DFT results

[strained cells' stresses (r2SCAN+rVV10)] Be2MgTe3 (space group #36), temperature: 900, bands: hse06, carriers: electrons, doping: 19: longitudinal modulus used as AMSET input = 88 GPa
[r2SCAN+U] Co2BiBP2O10 (space group #11): G = 58 GPa, modulus of elasticity = 149 GPa